First-principles data

Calculations on Sn at the P position in zinc-blende AlP (space group #216) (charge -1) with PBEsol (partly with r2SCAN force constants) + T-matrix (remark: not checked against measurements; the defect's scattering is probably a little low; a charged defect's resonance can depend on the cell's size) yield a lowest phonon scattering resonance frequency (sharp or broad) from phase-shift analysis of 2.2 THz.